| Formula | Space group | Case | Method | Remark | Result |
|---|---|---|---|---|---|
| SnAu4Sr | F-43m | nickel replacing gold, sublattice concentration 1/16 | HSE06 | doubtful: a hybrid seldom loses a moment, so this one has probably kept a false state from its start | theoretical HOMO-LUMO gap 0.000 eV; net spin magnetisation per cell 0.000 μB; highest spin magnetic moment among all atomic sites 0.001 μB |
| Nb2ZrCN2 | P-3m1 | tantalum replacing zirconium, sublattice concentration 1/4 | r2SCAN | - | substitutional energy 1.9 eV |
| Zn4Cr (1 1 0) | I4/m | 8.4 Å thick film | HSE12s | doubtful: it includes the strain energy of another functional's geometry | surface energy 0.9 J/m² |
| Al5Mo | R-3c | arsenic replacing aluminum (next to 9 Al and 3 Mo), sublattice concentration 1/40 | r2SCAN+rVV10 | - | N(E) within ~0.4 eV of E_F 0.274 states/eV per atom |
| Rb2TcCl2I4 | C2/m | (110) surface, 12.2 Å film | r2SCAN+SOC | doubtful: it includes the strain energy of another functional's geometry | surface energy 0.1 J/m² |
| SnSiGe2 | Cm | neutral Ge-on-Si antisite (site 2 of 4), 32-atom cell, from the pure elements | r2SCAN | - | E_f -0.1 eV |
| AlSc2Y (1 1 0) | P4mm | 9.4 Å thick film | PBEsol | - | workfunction 3.2 eV |
| Cu5Pt7 | P4mm | - | PET-OMat-S (machine-learned potential) | - | K_0 193 GPa |
| TiAg3Zn12 | P4/mmm | Au substituting for Ag (site 1 of 2), 1 in 6 | HSE06 | - | N(E) within ~0.4 eV of E_F 0.245 states/eV per atom |
| Ba6PtSb2 | P31m | - | MS-PBEl | - | N(E) within ~0.4 eV of E_F 0.883 states/eV per atom |
| MoTiW2Te8 | P1 | neutral tellurium vacancy (site 3 of 4), 24-atom cell, chemical potentials of the pure elements | PET-OMAD-S (machine-learned potential) | doubtful: it includes the strain energy of another functional's geometry | E_f 3.2 eV |
| ordered In0.5Al0.5Bi | I-42d | germanium replacing indium, sublattice concentration 1/8 | vdW-DF3-opt2 | - | theoretical HOMO-LUMO gap 0.000 eV |
| Ba8CaSe3Te6 | P31m | - | PBEsol | - | cell volume per atom 38 Å^3/atom |
| TaNiP | Pnma | (100) surface, 6.0 Å film | PBEsol | - | N(E) within ~0.2 eV of E_F 0.753 states/eV per atom |
| Sb2SeTe2 | C2/m | sheet, 2 layers | r2SCAN+D3(BJ) | - | ionization energy 5.0 eV |
| Cu2ZnGeS2Se2 | Pmn21 | (010) surface, 13.2 Å film | PBEsol | - | conduction band minimum below the vacuum level 4.3 eV |
| gallium monosulfide | R-3m | mercury replacing gallium, sublattice concentration 1/14 | rMS-RPBEl | doubtful: it includes the strain energy of another functional's geometry | substitutional energy 1.9 eV |
| MgLa2CoO6 | R-3 | Ir substituting for Co, 1 in 4 | r2SCAN | - | net spin magnetisation per cell 4 μB; highest spin magnetic moment among all atomic sites 1.038 μB |
| Rb2ZrCl6 | I4/m | - | PBEsol | doubtful | speed of sound (longitudinal, polycrystalline) 2.340 km/s; transverse sound velocity v_t of the polycrystalline aggregate 1.252 km/s; Debye characteristic temperature from elastic data 135.7 K |
| Al5Pd2Zr (1 0 0) | I4/mmm | 10.2 Å thick film | r2SCAN | - | workfunction 4.5 eV |
| Zn2AuY3 (11-20) | P-3m1 | 12.5 Å thick film | r2SCAN+SOC | - | N(E) within ~0.2 eV of E_F 0.724 states/eV per atom |
| Ga3Al2N2As3 | Cm | Hg substituting for Al (next to 2 N), 1 in 8 | r2SCAN | doubtful: it includes the strain energy of another functional's geometry | substitutional energy 2.4 eV |
| Mo3TaSe4Te4 | P1 | - | optB88-vdW | - | N(E) within ~0.4 eV of E_F 0.350 states/eV per atom |
| SnCrO4 (1 0 0) | I-4m2 | 3.8 Å thick film | r2SCAN+rVV10 | - | highest spin magnetic moment among all atomic sites 1.656 μB |